WAs2 (C2/m), r2SCAN structure, axes b < c < a
functional: hybrid DFT (HSE06)
mean Fermi velocity vF: 4.95 ×10⁵ m/s

1T-HfTe2 (#164), structure optimized with r2SCAN
functional: DFT (PBEsol)
remark: without dispersion, so weakly bound layers or chains may lie too far apart; it has a gap, or nearly one, in some functional, so may be no metal; the lattice has imaginary phonons at 295 K in one or more functionals
mean Fermi velocity vF: 4.64 ×10⁵ m/s